[DFT (r2SCAN)] Mg2CuGaSe4 (magnesium copper gallium selenide) [I-42m] (remark: without LO-TO splitting): highest zone-center phonon = 304 cm-1
[PET-OMAD-S (machine-learned potential)] ordered In0.25Ga0.25Al0.5N [Amm2] (remark: without LO-TO splitting): highest zone-center phonon = 715 cm-1